Calculated properties

crystal	system	method	remark	infrared intensity per cell for polarization perpendicular to the surface [km/mol]
clean, 2×1-reconstructed (001) face of silicon	band of the Ge-H stretch of GeH bonded to three Si (one mode per cell) at the reacting site after the step AsH3(g) → AsH2* + H* (at neighbouring atoms of two dimers in one row (bare Si and bare Ge)), cell area 2.4 nm²	PBEsol	not checked against measurements; the product may have lower forms	8.8
Q³ α-cristobalite SiO2(101) surface (4.9 SiOH nm⁻²)	band of the C-C stretch of CH3 bonded to C (mixed with the N-C stretch of CH3 bonded to N; 2 modes per cell) at the reacting site after the step O-H* + Hf(NEtMe)4 → O-Hf(NEtMe)3* + HNEtMe, cell area 1.6 nm²	rev-vdW-DF2	not checked against measurements; the product may have lower forms	84